Simulation summary

compound  symmetry  case  theory  remark  result
cubic ZnTe  F$\bar{4}$3m  H on the Te site, charge +1, H relaxed off the site, like an interstitial beside a vacancy, no free-carrier scattering, 1e20 defects/cm³  PBEsol (partly with r2SCAN force constants) + T-matrix and Boltzmann transport  the same calculation in r2SCAN missed its lab check on dopants that give free carriers; the defect's scattering is probably a little low  LTC at 300 K with the defect modelled solely by changes in interatomic force constants 6.47 W/m·K
cubic C  Fd$\bar{3}$m  Co substitutional, charge -2, 3 unpaired electrons, no free-carrier scattering  HSE06 (partly with r2SCAN force constants) + T-matrix and Boltzmann transport  the same calculation in r2SCAN missed its lab check on dopants that give free carriers; leaves out scattering by the defect's spin or reorientation; rough, as it's largely extrapolated to long waves; from a small supercell, whose images affect the defect strongly  κ$_{ph}$ (T = 300 K, n$_{def}$ = 1 × 10²¹ cm⁻³) 200 W/m·K
4H-SiC  P6$_3$mc  Ti in an interstitial position, 4H polytype, charge +2, 2 unpaired electrons, no free-carrier scattering, 1e20 defects/cm³, averaged over directions  r2SCAN + T-matrix and Boltzmann transport  this method missed its lab check on dopants that give free carriers; the defect's scattering is probably a little low; leaves out scattering by the defect's spin or reorientation  κ$_{ph}$ at 300 K for a 20 nm phonon-boundary scattering length 22.7 W/m·K; κ$_{ph}$ at 300 K for a 100 nm phonon-boundary scattering length 48.0 W/m·K; κ$_{ph}$ at 300 K for a 1000 nm phonon-boundary scattering length 98.3 W/m·K
beta-Ga2O3  C2/m  K on Ga's site, octahedral Ga site, charge -2, no free-carrier scattering, 1e20 defects/cm³, averaged over directions  PBEsol (partly with r2SCAN force constants) + T-matrix and Boltzmann transport  the same calculation in r2SCAN missed its lab check on dopants that give free carriers  κ$_{lat}$ at 300 K with the defects modeled as pure mass disorder 16.7 W/m·K